First-principles data

CoB (space group No. 62), (001) plane strained biaxially by +0.8% / r2SCAN+rVV10 / density of states within about 0.2 eV of the Fermi level: 0.205 states/eV per atom / energy relative to the unstrained cell: 1.601 meV/atom / mean in-plane stress, positive in tension: 4.172 GPa
CdZnSc4O8 (space group No. 216) / r²SCAN / density: 4.625 g/cm³ / mean distance to the nearest neighbour: 2.080 Å / lattice constant a: 8.868 Å / mean distance from the Sc site to its 6 nearest neighbours: 2.115 Å
In2Ga2As3Sb (space group No. 38) / r²SCAN / lowest optical phonon at the zone centre (negative if imaginary): 37.56 cm⁻¹
HfTiN2S (space group I4mm) / LDA / formation energy: -1.65 eV/atom